We ran GGA-PBE on a nanosheet of MoSTe (biaxial in-plane strain ε = +2%) (remark: doubtful) and found that its electron affinity is 3.6 eV.